Relaxed structures from a DFT study of these cases:
- TiBr4 adsorbed on a full inhibitor layer of (dimethylamino)trimethylsilane (bound by SiMe3(NMe2) + H* → SiC3H9* + C2H7N; 2.8 per nm²) on amorphous SiO2 with 4.1 OH per nm²
- the reaction O-[C3H9Si]* + TiBr4 → O-TiBr3* + [C3H9Si]Br at a full inhibitor layer of (dimethylamino)trimethylsilane (bound by SiMe3(NMe2) + H* → SiC3H9* + C2H7N; 2.8 per nm²) on amorphous SiO2 with 4.1 OH per nm²
- the reaction O-H* + TiBr4 → O-TiBr3* + HBr at a full inhibitor layer of (dimethylamino)trimethylsilane (bound by SiMe3(NMe2) + H* → SiC3H9* + C2H7N; 2.8 per nm²) on amorphous SiO2 with 4.1 OH per nm²
- TiBr4 adsorbed on a full inhibitor layer of (dimethylamino)trimethylsilane (bound by SiMe3(NMe2) + H* → SiC3H9* + C2H7N; 2.8 per nm²), less one molecule per cell, on amorphous SiO2 with 4.1 OH per nm²
- the reaction O-H* + TiBr4 → O-TiBr3* + HBr at a full inhibitor layer of (dimethylamino)trimethylsilane (bound by SiMe3(NMe2) + H* → SiC3H9* + C2H7N; 2.8 per nm²), less one molecule per cell, on amorphous SiO2 with 4.1 OH per nm²
- the reaction O-[C3H9Si]* + TiBr4 → O-TiBr3* + [C3H9Si]Br at a full inhibitor layer of (dimethylamino)trimethylsilane (bound by SiMe3(NMe2) + H* → SiC3H9* + C2H7N; 2.8 per nm²), less one molecule per cell, on amorphous SiO2 with 4.1 OH per nm²

They can include metastable forms and reference structures, such as a clean host or a free molecule. Learned potentials proposed many of the starting structures, and made any amorphous part.

A slab (Br3C9H35O60Si32Ti), relaxed in r2SCAN+rVV10 with the first 34 atoms held:
140
Lattice="12.0481 0 0 -0.1842 12.0409 0 0 0 30" pbc="T T F"
H 6.495 8.504 6
H 1.397 2.37 6.221
H 5.891 4.253 6.189
H 11.44 11.547 6.235
O 0.269 11.591 6.618
O 0.771 2.226 6.933
O 8.161 3.645 7.092
H 10.633 4.226 7.212
Si 6.606 3.958 7.436
Si 6.571 8.685 7.449
Si 0.771 0.764 7.654
O 7.192 10.182 7.744
H 2.94 4.14 7.884
Si 9.444 3.98 8.027
O 5.941 2.668 8.148
O 7.549 7.546 8.092
O 5.076 8.57 8.086
O 2.237 0.405 8.21
O 6.488 5.182 8.481
O 9.145 0.083 8.704
O 11.695 0.874 8.784
O 9.067 5.368 8.81
O 3.884 10.753 8.875
O 9.703 2.679 8.951
Si 7.654 6.183 8.968
Si 7.948 10.878 9.001
Si 3.326 0.06 9.346
Si 10.2 1.178 9.301
Si 4.285 9.267 9.312
O 8.806 9.659 9.647
O 2.968 8.441 9.835
O 6.863 11.426 10.101
O 5.329 9.28 10.562
O 2.308 11.819 10.685
Si 3.022 4.304 9.328
O 3.056 5.898 9.47
O 4.474 1.158 9.659
Si 5.361 2.51 9.659
O 4.377 3.734 9.993
O 1.793 3.626 10.14
O 7.289 6.454 10.517
Si 2.861 7.026 10.576
O 6.544 2.624 10.769
O 10.351 1.098 10.901
Si 9.177 9.456 11.219
O 1.407 6.794 11.257
O 11.728 3.296 11.544
O 10.663 9.98 11.484
O 4.115 7.062 11.615
O 9.056 3.178 11.729
Si 1.294 3.336 11.655
O 8.988 7.941 11.741
Si 7.111 11.486 11.72
Si 10.464 2.367 11.915
Si 4.968 8.422 11.935
O 7.958 0.869 12.041
Si 7.624 2.445 11.958
Si 7.643 7.061 11.963
Si 1.955 0.313 12.103
O 8.161 10.341 12.1
O 1.95 1.943 12.193
O 0.259 11.858 12.264
O 6.398 7.952 12.535
O 1.703 4.592 12.633
Si 1.17 6.134 12.72
Si 11.408 10.626 12.759
O 5.9 11.323 12.789
O 4.016 9.303 12.9
O 7.919 5.888 13.035
O 2.645 11.619 13.246
O 11.698 6.149 13.292
O 0.3 9.414 13.279
O 10.755 1.831 13.402
O 7.12 2.828 13.448
O 1.925 7.193 13.713
Si 3.321 10.33 13.95
O 10.372 11.252 13.852
Si 1.138 8.504 14.318
Si 5.892 11.398 14.438
Si 10.312 0.71 14.476
O 9.328 4.176 14.501
Si 8.595 5.615 14.469
O 8.763 1.047 14.822
Si 7.418 1.944 14.793
Si 11.263 6.537 14.831
O 9.665 6.797 14.798
O 6.208 0.887 14.911
O 2.279 9.493 14.889
O 4.435 10.912 14.937
H 1.818 3.661 15.05
H 10.087 4.12 15.1
Br 4.573 4.719 15.087
O 6.968 10.437 15.15
H 5.693 7.727 15.151
O 0.029 7.863 15.317
O 7.455 5.639 15.667
O 11.198 0.862 15.805
O 11.558 5.321 15.835
H 0.717 2.542 15.856
H 7.071 6.506 15.862
C 1.45 3.332 16.025
O 7.336 2.933 16.081
C 5.496 8.176 16.13
H 4.468 8.542 16.094
H 8.897 8.453 16.323
H 10.849 9.928 16.3
H 2.439 6.458 16.351
Si 6.683 9.559 16.548
H 2.297 2.909 16.567
Ti 6.131 4.061 16.743
H 0.49 10.279 16.676
Si 0.689 4.773 16.901
H 5.509 7.394 16.895
C 11.511 10.384 17.035
C 8.306 8.88 17.134
C 1.913 6.13 17.25
Si 11.338 0.144 17.304
H 8.889 0.108 17.575
H 1.663 0.711 17.641
H 8.902 9.661 17.606
H 4.943 11.01 17.559
H 1.43 6.998 17.706
Br 4.771 2.51 17.913
H 2.671 5.759 17.946
H 8.138 8.098 17.88
C 5.928 10.646 17.856
H 11.431 9.804 17.957
H 6.549 11.514 18.087
C 9.727 0.453 18.186
C 0.744 0.854 18.214
H 11.036 3.607 18.292
H 9.575 1.521 18.365
H 0.653 1.912 18.448
C 11.8 4.371 18.456
Br 6.716 5.394 18.647
H 11.294 5.272 18.815
H 5.809 10.074 18.781
H 0.86 0.312 19.157
H 9.491 11.983 19.151
H 0.411 4.025 19.255

A slab (Br4C9H36O60Si32Ti), relaxed in r2SCAN+rVV10 with the first 34 atoms held:
142
Lattice="12.0481 0 0 -0.1842 12.0409 0 0 0 27.5" pbc="T T F"
H 6.495 8.504 6
H 1.397 2.37 6.221
H 5.891 4.253 6.189
H 11.44 11.547 6.235
O 0.269 11.591 6.618
O 0.771 2.226 6.933
O 8.161 3.645 7.092
H 10.633 4.226 7.212
Si 6.606 3.958 7.436
Si 6.571 8.685 7.449
Si 0.771 0.764 7.654
O 7.192 10.182 7.743
H 2.94 4.14 7.884
Si 9.444 3.98 8.027
O 5.941 2.668 8.148
O 7.549 7.546 8.092
O 5.076 8.57 8.086
O 2.237 0.405 8.21
O 6.488 5.182 8.481
O 9.145 0.083 8.704
O 11.695 0.874 8.784
O 9.067 5.368 8.81
O 3.884 10.753 8.875
O 9.703 2.679 8.951
Si 7.654 6.183 8.968
Si 7.948 10.878 9
Si 3.326 0.06 9.347
Si 10.2 1.178 9.301
Si 4.285 9.267 9.312
O 8.806 9.659 9.647
O 2.968 8.441 9.835
O 6.863 11.426 10.101
O 5.329 9.28 10.562
O 2.308 11.819 10.685
Si 3.014 4.305 9.327
O 3.042 5.9 9.453
O 4.472 1.161 9.662
Si 5.356 2.516 9.657
O 4.374 3.741 9.99
O 1.797 3.622 10.151
O 7.295 6.454 10.517
Si 2.86 7.02 10.571
O 6.542 2.641 10.761
O 10.34 1.101 10.907
Si 9.219 9.479 11.207
O 1.414 6.773 11.263
O 10.701 10.023 11.473
O 11.738 3.281 11.552
O 4.139 7.038 11.586
Si 1.305 3.332 11.67
O 9.013 7.963 11.706
Si 7.119 11.47 11.72
O 9.042 3.184 11.752
Si 10.455 2.375 11.916
Si 7.675 7.081 11.946
Si 4.973 8.406 11.919
Si 7.6 2.461 11.967
Si 2.008 0.303 12.131
O 7.896 0.878 12.067
O 8.215 10.369 12.089
O 1.972 1.937 12.204
O 0.329 11.829 12.38
O 6.413 7.967 12.529
O 1.714 4.585 12.649
Si 1.183 6.132 12.743
Si 11.386 10.637 12.804
O 5.933 11.196 12.795
O 3.988 9.26 12.872
O 7.983 5.956 13.054
O 11.728 6.133 13.348
O 2.776 11.651 13.251
O 10.708 1.875 13.42
O 7.071 2.866 13.445
O 0.174 9.378 13.381
O 1.946 7.231 13.685
O 10.302 11.307 13.821
Si 3.362 10.301 13.945
Si 1.13 8.495 14.347
Si 5.948 11.303 14.441
Si 10.224 0.749 14.477
Si 8.342 6.165 14.631
H 4.346 3.273 14.655
O 9.705 7.042 14.721
O 6.102 0.832 14.812
O 8.679 1.136 14.807
Si 7.274 1.936 14.776
H 5.072 4.878 14.818
H 6.631 7.567 14.832
Si 11.238 6.557 14.867
O 2.247 9.544 14.853
O 4.534 10.716 14.959
H 1.86 1.882 15.094
O 7.142 10.516 15.166
C 4.566 4.077 15.363
O 8.718 4.799 15.401
O 7.103 6.915 15.362
O 0.126 7.787 15.404
H 0.813 3.261 15.481
H 8.044 4.163 15.723
H 3.61 4.465 15.718
O 11.037 0.824 15.84
C 1.352 2.411 15.906
O 11.395 5.334 15.911
H 10.582 4.808 15.974
O 7.055 2.89 16.068
H 10.046 10.192 16.256
H 9.344 8.583 16.414
H 2.123 2.813 16.565
H 1.342 11.246 16.58
Si 5.613 3.454 16.768
Br 3.424 7.213 16.839
C 9.321 9.595 16.812
Si 7.625 10.337 16.77
Si 0.212 1.291 16.85
H 4.526 1.23 17.019
H 6.336 8.264 17.232
H 8.677 0.578 17.3
H 6.552 5.65 17.446
C 0.902 11.792 17.418
H 6.929 0.499 17.537
C 6.378 9.271 17.646
H 5.377 9.706 17.593
C 7.676 11.985 17.642
C 4.769 2.067 17.677
H 9.654 9.558 17.854
H 0.216 11.114 17.931
H 11.041 3.127 17.997
C 6.162 4.768 17.957
H 3.834 2.442 18.102
H 1.712 12.034 18.113
C 11.458 2.16 18.289
H 5.374 1.697 18.507
H 6.941 4.376 18.617
H 5.329 5.088 18.586
H 10.649 1.55 18.699
H 6.645 9.185 18.703
H 7.821 11.796 18.711
Ti 2.368 6.956 18.878
Br 0.297 7.988 18.868
H 0.127 2.342 19.093
Br 2.133 4.678 19.289
Br 3.719 7.908 20.512

A slab (Br4C9H36O60Si32Ti), relaxed in r2SCAN+rVV10 with the first 34 atoms held:
142
Lattice="12.0481 0 0 -0.1842 12.0409 0 0 0 27.5" pbc="T T F"
H 6.495 8.504 6
H 1.397 2.37 6.221
H 5.891 4.253 6.189
H 11.44 11.547 6.235
O 0.269 11.591 6.618
O 0.771 2.226 6.933
O 8.161 3.645 7.092
H 10.633 4.226 7.212
Si 6.606 3.958 7.436
Si 6.571 8.685 7.449
Si 0.771 0.764 7.654
O 7.192 10.182 7.743
H 2.94 4.14 7.884
Si 9.444 3.98 8.027
O 5.941 2.668 8.148
O 7.549 7.546 8.092
O 5.076 8.57 8.086
O 2.237 0.405 8.21
O 6.488 5.182 8.481
O 9.145 0.083 8.704
O 11.695 0.874 8.784
O 9.067 5.368 8.81
O 3.884 10.753 8.875
O 9.703 2.679 8.951
Si 7.654 6.183 8.968
Si 7.948 10.878 9
Si 3.326 0.06 9.347
Si 10.2 1.178 9.301
Si 4.285 9.267 9.312
O 8.806 9.659 9.647
O 2.968 8.441 9.835
O 6.863 11.426 10.101
O 5.329 9.28 10.562
O 2.308 11.819 10.685
Si 3.014 4.304 9.329
O 3.034 5.9 9.463
O 4.471 1.162 9.661
Si 5.358 2.515 9.658
O 4.377 3.742 9.99
O 1.799 3.619 10.155
O 7.288 6.454 10.515
Si 2.856 7.024 10.578
O 6.54 2.633 10.77
O 10.339 1.094 10.906
Si 9.22 9.473 11.206
O 1.412 6.786 11.278
O 10.705 10.007 11.47
O 11.74 3.274 11.557
O 4.137 7.043 11.591
O 9.047 3.181 11.735
Si 1.308 3.332 11.675
O 9.011 7.957 11.701
Si 7.121 11.467 11.719
Si 10.456 2.369 11.913
Si 7.67 7.08 11.943
Si 4.97 8.412 11.923
Si 7.609 2.456 11.968
Si 2 0.304 12.13
O 7.902 0.872 12.076
O 8.216 10.365 12.088
O 1.977 1.939 12.209
O 0.313 11.845 12.359
O 6.412 7.969 12.529
O 1.706 4.59 12.651
Si 1.177 6.138 12.754
Si 11.395 10.635 12.792
O 5.928 11.191 12.783
O 3.987 9.262 12.882
O 7.976 5.951 13.048
O 2.752 11.638 13.253
O 10.693 1.866 13.419
O 11.719 6.146 13.354
O 0.22 9.396 13.357
O 7.112 2.864 13.456
O 1.943 7.225 13.708
O 10.299 11.288 13.81
Si 3.354 10.301 13.956
Si 1.136 8.505 14.354
Si 5.946 11.301 14.428
Si 10.242 0.726 14.476
H 4.47 3.307 14.473
Si 8.329 6.171 14.624
H 5.147 4.924 14.702
O 9.684 7.062 14.712
O 6.129 0.829 14.795
Si 7.303 1.928 14.785
H 6.615 7.573 14.819
O 8.71 1.129 14.857
Si 11.22 6.589 14.865
O 2.261 9.534 14.883
O 4.526 10.743 14.957
H 0.643 3.276 15.057
C 4.625 4.105 15.205
O 7.127 10.496 15.154
O 7.082 6.916 15.347
H 1.924 2.099 15.394
O 8.706 4.813 15.407
O 0.097 7.829 15.395
H 3.638 4.464 15.498
H 8.032 4.175 15.723
O 11.133 0.766 15.799
C 1.153 2.727 15.85
O 11.382 5.386 15.927
H 10.577 4.855 16.017
O 7.053 2.884 16.07
H 9.327 8.647 16.353
H 1.648 3.472 16.48
H 9.978 10.283 16.457
Si 5.576 3.475 16.675
Si 12.011 1.704 16.846
Si 7.527 10.295 16.779
H 4.432 1.273 16.861
C 9.238 9.597 16.876
Br 3.104 6.886 17.005
H 10.01 3.14 17.184
H 6.272 8.179 17.185
H 8.459 0.572 17.347
H 6.523 5.645 17.411
H 5.24 9.6 17.397
H 1.393 11.955 17.371
C 4.626 2.119 17.523
H 6.714 0.398 17.571
C 6.243 9.2 17.566
C 7.49 11.931 17.674
H 3.658 2.522 17.837
C 10.805 2.742 17.822
C 6.079 4.775 17.898
H 9.5 9.433 17.926
C 0.876 0.52 17.95
H 11.299 3.588 18.306
H 5.134 1.755 18.418
H 5.219 5.118 18.477
H 0.001 11.88 18.454
H 10.319 2.144 18.596
H 6.809 4.36 18.599
H 6.403 9.159 18.648
H 1.448 1.045 18.719
H 7.64 11.738 18.741
Br 11.894 7.224 18.926
Ti 2.141 7.508 19.019
Br 2.653 9.732 19.441
Br 3.031 6.158 20.694

A slab (Br4C9H36O60Si32Ti), relaxed in r2SCAN+rVV10 with the first 34 atoms held:
142
Lattice="12.0481 0 0 -0.1842 12.0409 0 0 0 27.5" pbc="T T F"
H 6.495 8.504 6
H 1.397 2.37 6.221
H 5.891 4.253 6.189
H 11.44 11.547 6.235
O 0.269 11.591 6.618
O 0.771 2.226 6.933
O 8.161 3.645 7.092
H 10.633 4.226 7.212
Si 6.606 3.958 7.436
Si 6.571 8.685 7.449
Si 0.771 0.764 7.654
O 7.192 10.182 7.743
H 2.94 4.14 7.884
Si 9.444 3.98 8.027
O 5.941 2.668 8.148
O 7.549 7.546 8.092
O 5.076 8.57 8.086
O 2.237 0.405 8.21
O 6.488 5.182 8.481
O 9.145 0.083 8.704
O 11.695 0.874 8.784
O 9.067 5.368 8.81
O 3.884 10.753 8.875
O 9.703 2.679 8.951
Si 7.654 6.183 8.968
Si 7.948 10.878 9
Si 3.326 0.06 9.347
Si 10.2 1.178 9.301
Si 4.285 9.267 9.312
O 8.806 9.659 9.647
O 2.968 8.441 9.835
O 6.863 11.426 10.101
O 5.329 9.28 10.562
O 2.308 11.819 10.685
Si 3.014 4.304 9.328
O 3.041 5.9 9.452
O 4.472 1.161 9.662
Si 5.357 2.516 9.658
O 4.374 3.74 9.992
O 1.796 3.62 10.151
O 7.293 6.455 10.517
Si 2.86 7.02 10.571
O 6.542 2.64 10.763
O 10.339 1.1 10.908
Si 9.218 9.477 11.208
O 1.414 6.774 11.264
O 10.699 10.021 11.475
O 11.738 3.278 11.554
O 4.14 7.037 11.584
Si 1.306 3.33 11.672
O 9.014 7.961 11.707
Si 7.117 11.47 11.72
O 9.043 3.183 11.754
Si 10.455 2.373 11.918
Si 7.674 7.079 11.946
Si 4.973 8.406 11.919
Si 7.601 2.46 11.969
Si 2.006 0.302 12.132
O 7.897 0.876 12.07
O 8.211 10.366 12.09
O 1.975 1.936 12.206
O 0.324 11.833 12.376
O 6.412 7.964 12.531
O 1.714 4.585 12.649
Si 1.183 6.131 12.742
Si 11.387 10.637 12.804
O 5.927 11.199 12.791
O 3.986 9.258 12.872
O 7.983 5.949 13.049
O 11.725 6.135 13.34
O 2.769 11.644 13.253
O 10.705 1.872 13.423
O 7.072 2.866 13.448
O 0.184 9.382 13.377
O 1.945 7.227 13.688
O 10.302 11.303 13.825
Si 3.36 10.297 13.948
Si 1.13 8.493 14.348
Si 5.944 11.305 14.437
Si 10.223 0.745 14.481
Si 8.344 6.147 14.628
H 4.353 3.275 14.662
O 9.702 7.032 14.72
O 6.099 0.833 14.813
O 8.678 1.131 14.813
Si 7.273 1.934 14.779
H 5.07 4.885 14.829
H 6.62 7.535 14.843
Si 11.237 6.554 14.861
O 2.25 9.537 14.86
O 4.531 10.718 14.959
H 1.899 1.86 15.162
O 7.14 10.518 15.158
C 4.57 4.078 15.372
O 8.729 4.778 15.388
O 7.1 6.884 15.366
O 0.117 7.79 15.399
H 0.835 3.241 15.495
H 8.056 4.149 15.724
H 3.612 4.459 15.731
O 11.04 0.82 15.842
C 1.363 2.398 15.949
O 11.404 5.327 15.9
H 10.595 4.794 15.961
O 7.059 2.885 16.073
H 9.369 8.656 16.275
H 10.049 10.28 16.39
H 2.11 2.813 16.629
H 1.303 11.227 16.641
Si 5.62 3.457 16.775
C 9.306 9.6 16.812
Si 7.604 10.327 16.767
Si 0.196 1.289 16.875
Br 3.34 7.166 16.91
H 4.516 1.241 17.046
H 6.335 8.234 17.216
H 8.607 0.586 17.305
H 6.567 5.652 17.446
H 5.342 9.668 17.512
C 0.867 11.789 17.471
H 6.866 0.453 17.578
C 6.346 9.248 17.613
C 4.77 2.082 17.695
C 7.631 11.965 17.656
H 9.578 9.417 17.855
H 10.993 3.131 17.974
C 6.175 4.773 17.96
H 0.171 11.126 17.991
H 3.841 2.47 18.122
H 1.677 12.034 18.163
C 11.418 2.174 18.289
H 5.375 1.714 18.526
H 6.952 4.38 18.621
H 5.341 5.096 18.588
H 10.61 1.563 18.701
H 6.572 9.186 18.681
H 7.806 11.767 18.718
Ti 2.272 6.937 18.949
Br 0.155 7.868 18.866
H 0.075 2.38 19.096
Br 2.133 4.669 19.463
Br 3.555 8.02 20.555

A slab (C9H36O60Si32), relaxed in r2SCAN+rVV10 with the first 34 atoms held:
137
Lattice="12.0481 0 0 -0.1842 12.0409 0 0 0 27.5" pbc="T T F"
H 6.495 8.504 6
H 1.397 2.37 6.221
H 5.891 4.253 6.189
H 11.44 11.547 6.235
O 0.269 11.591 6.618
O 0.771 2.226 6.933
O 8.161 3.645 7.092
H 10.633 4.226 7.212
Si 6.606 3.958 7.436
Si 6.571 8.685 7.449
Si 0.771 0.764 7.654
O 7.192 10.182 7.743
H 2.94 4.14 7.884
Si 9.444 3.98 8.027
O 5.941 2.668 8.148
O 7.549 7.546 8.092
O 5.076 8.57 8.086
O 2.237 0.405 8.21
O 6.488 5.182 8.481
O 9.145 0.083 8.704
O 11.695 0.874 8.784
O 9.067 5.368 8.81
O 3.884 10.753 8.875
O 9.703 2.679 8.951
Si 7.654 6.183 8.968
Si 7.948 10.878 9
Si 3.326 0.06 9.347
Si 10.2 1.178 9.301
Si 4.285 9.267 9.312
O 8.806 9.659 9.647
O 2.968 8.441 9.835
O 6.863 11.426 10.101
O 5.329 9.28 10.562
O 2.308 11.819 10.685
Si 3.013 4.303 9.327
O 3.041 5.898 9.452
O 4.472 1.16 9.661
Si 5.356 2.515 9.656
O 4.373 3.74 9.991
O 1.795 3.617 10.149
O 7.29 6.453 10.516
Si 2.86 7.019 10.569
O 6.543 2.639 10.757
O 10.337 1.1 10.907
Si 9.213 9.48 11.212
O 1.414 6.774 11.259
O 10.693 10.014 11.502
O 11.738 3.276 11.555
O 4.139 7.038 11.584
O 9.041 3.187 11.746
Si 1.306 3.326 11.669
O 9.007 7.962 11.703
Si 7.114 11.476 11.719
Si 10.451 2.374 11.916
Si 7.671 7.079 11.943
Si 4.971 8.406 11.919
Si 7.6 2.464 11.964
Si 1.994 0.294 12.13
O 7.898 0.881 12.071
O 8.204 10.369 12.091
O 1.97 1.929 12.2
O 0.31 11.832 12.373
O 6.41 7.963 12.53
O 1.717 4.583 12.642
Si 1.185 6.13 12.737
Si 11.379 10.64 12.828
O 5.917 11.215 12.782
O 3.991 9.258 12.878
O 7.985 5.953 13.047
O 11.727 6.135 13.334
O 2.742 11.624 13.256
O 10.691 1.879 13.424
O 7.069 2.879 13.439
O 0.182 9.396 13.419
O 1.946 7.224 13.684
O 10.298 11.318 13.847
Si 3.353 10.288 13.955
Si 1.134 8.482 14.364
Si 5.929 11.326 14.428
Si 10.209 0.763 14.493
Si 8.351 6.165 14.622
H 4.245 3.521 14.668
O 9.714 7.039 14.718
O 6.084 0.853 14.805
O 8.663 1.153 14.825
Si 7.258 1.954 14.775
H 5.197 5.006 14.782
H 6.634 7.558 14.815
H 1.873 1.808 14.929
Si 11.243 6.541 14.86
O 2.27 9.506 14.882
O 4.52 10.739 14.956
O 7.123 10.535 15.148
H 0.808 3.201 15.196
C 4.608 4.288 15.357
O 8.721 4.796 15.39
O 7.115 6.919 15.353
O 0.134 7.761 15.415
C 1.37 2.406 15.692
H 8.043 4.166 15.713
H 3.733 4.816 15.746
O 11.021 0.863 15.857
H 10.565 4.781 15.928
O 11.387 5.295 15.877
O 7.026 2.919 16.057
H 2.145 2.885 16.293
H 9.962 10.204 16.339
H 9.264 8.588 16.382
H 1.334 11.285 16.545
Si 5.61 3.556 16.741
Si 0.262 1.369 16.765
C 9.226 9.573 16.841
Si 7.533 10.319 16.767
H 4.404 1.391 16.937
H 6.177 8.26 17.117
H 8.566 0.556 17.346
C 0.958 11.889 17.374
H 6.81 0.47 17.531
H 6.73 5.645 17.467
H 5.245 9.72 17.484
C 4.68 2.202 17.614
C 6.23 9.253 17.563
C 7.556 11.957 17.66
H 11.137 3.268 17.842
H 9.532 9.474 17.887
H 1.998 0.115 18
H 3.759 2.614 18.037
C 6.196 4.83 17.956
H 0.293 11.257 17.969
C 11.622 2.352 18.186
H 5.257 1.785 18.441
H 5.345 5.267 18.484
H 6.455 9.129 18.626
H 10.887 1.767 18.745
H 6.855 4.381 18.703
H 7.671 11.763 18.731
H 0.365 2.645 18.881

A slab (Br4C9H36O60Si32Ti), relaxed in r2SCAN+rVV10 with the first 34 atoms held:
142
Lattice="12.0481 0 0 -0.1842 12.0409 0 0 0 27.5" pbc="T T F"
H 6.495 8.504 6
H 1.397 2.37 6.221
H 5.891 4.253 6.189
H 11.44 11.547 6.235
O 0.269 11.591 6.618
O 0.771 2.226 6.933
O 8.161 3.645 7.092
H 10.633 4.226 7.212
Si 6.606 3.958 7.436
Si 6.571 8.685 7.449
Si 0.771 0.764 7.654
O 7.192 10.182 7.743
H 2.94 4.14 7.884
Si 9.444 3.98 8.027
O 5.941 2.668 8.148
O 7.549 7.546 8.092
O 5.076 8.57 8.086
O 2.237 0.405 8.21
O 6.488 5.182 8.481
O 9.145 0.083 8.704
O 11.695 0.874 8.784
O 9.067 5.368 8.81
O 3.884 10.753 8.875
O 9.703 2.679 8.951
Si 7.654 6.183 8.968
Si 7.948 10.878 9
Si 3.326 0.06 9.347
Si 10.2 1.178 9.301
Si 4.285 9.267 9.312
O 8.806 9.659 9.647
O 2.968 8.441 9.835
O 6.863 11.426 10.101
O 5.329 9.28 10.562
O 2.308 11.819 10.685
Si 3.006 4.311 9.331
O 3.011 5.905 9.478
O 4.47 1.165 9.663
Si 5.355 2.52 9.658
O 4.371 3.747 9.986
O 1.79 3.63 10.16
O 7.321 6.449 10.527
Si 2.841 7.03 10.594
O 6.543 2.648 10.762
O 10.341 1.099 10.907
Si 9.23 9.488 11.202
O 1.402 6.787 11.315
O 10.713 10.044 11.426
O 11.751 3.27 11.585
O 4.13 7.046 11.598
O 9.057 3.182 11.743
Si 1.318 3.342 11.685
O 9.033 7.974 11.718
Si 7.125 11.471 11.715
Si 10.462 2.363 11.93
Si 4.977 8.409 11.921
Si 7.612 2.466 11.961
Si 7.695 7.085 11.955
Si 2.016 0.33 12.124
O 7.896 0.88 12.066
O 8.227 10.376 12.086
O 2.018 1.962 12.208
O 0.312 11.913 12.342
O 6.421 7.963 12.523
O 1.722 4.595 12.668
Si 11.413 10.677 12.74
Si 1.187 6.135 12.798
O 5.933 11.183 12.773
O 3.995 9.272 12.868
O 8.028 5.979 13.081
O 0.302 9.452 13.233
O 2.768 11.664 13.243
O 10.692 1.854 13.435
O 7.105 2.879 13.443
O 11.753 6.082 13.482
O 1.928 7.253 13.73
O 10.308 11.281 13.776
Si 3.376 10.324 13.936
Si 1.15 8.582 14.301
H 4.342 3.087 14.444
Si 5.955 11.3 14.417
Si 10.215 0.705 14.475
H 4.982 4.73 14.597
Si 8.325 6.18 14.671
O 6.109 0.829 14.765
O 8.677 1.12 14.822
Si 7.279 1.93 14.767
H 6.682 7.679 14.819
O 9.723 6.979 14.853
O 2.279 9.574 14.861
O 4.538 10.744 14.949
Si 11.286 6.656 14.951
C 4.486 3.919 15.139
O 7.131 10.491 15.144
H 1.575 2.166 15.207
O 7.097 6.989 15.347
O 0.035 8.032 15.331
H 3.496 4.275 15.432
O 8.601 4.817 15.494
H 7.9 4.153 15.707
O 11.03 0.703 15.833
H 0.401 3.336 15.822
O 6.988 2.883 16.048
C 1.079 2.531 16.114
O 11.694 5.671 16.187
H 9.879 9.968 16.276
H 1.681 11.484 16.302
Si 5.464 3.394 16.632
H 9.126 8.43 16.712
H 1.848 2.955 16.76
Si 7.477 10.285 16.787
Si 0.154 1.13 16.919
H 4.4 1.151 16.898
C 9.143 9.496 16.933
Br 2.722 6.679 16.979
H 9.143 5.067 17.115
H 6.049 8.272 17.122
C 1.092 11.717 17.19
H 8.554 0.512 17.33
H 6.254 5.651 17.316
H 6.795 0.471 17.489
C 4.623 2.006 17.539
H 5.15 9.76 17.455
H 0.529 10.82 17.458
C 6.121 9.269 17.557
C 7.524 11.939 17.642
Ti 0.551 6.134 17.696
C 5.833 4.773 17.809
H 3.677 2.383 17.938
H 9.494 9.614 17.961
H 1.795 11.92 18.003
H 4.913 5.084 18.31
H 5.213 1.663 18.392
H 10.662 2.405 18.408
C 11.299 1.522 18.493
Br 9.493 5.312 18.517
H 6.535 4.442 18.578
H 6.321 9.148 18.625
H 10.661 0.669 18.743
H 7.619 11.766 18.719
Br -0.087 8.069 18.841
H 11.981 1.68 19.33
Br 1.019 4.464 19.274
